Computed values

KB2BiO6 (R-3, #148) by DFT-LDA → calculated smallest valence-to-conduction band gap at the same k-point 2.509 eV
molybdenum diselenide (MoSe2) (P-6m2, #187), at 1.5 GPa by DD-RSH-CAM → calculated smallest valence-to-conduction band gap at the same k-point 2.075 eV, median optical transition energy E_med 4.523 eV [measured: MoSe2 (P63/mmc) at ambient pressure: smallest direct gap = 1.57 eV (300 K, A exciton transition energy, exciton binding not added)]
C6H6BFO2 (P21/c, #14) by RS-DDH → calculated smallest valence-to-conduction band gap at the same k-point 6.632 eV
CaGeSeO6 (P312, #149) by HSE06 hybrid DFT → calculated smallest valence-to-conduction band gap at the same k-point 5.231 eV